Computed values

We ran HSE on calcium lead tin telluride (CaPb2SnTe4) in P4/mmm, #123 and found that its lowest q = 0 optical phonon frequency ν_opt (minus sign if imaginary) is -40.48 cm⁻¹.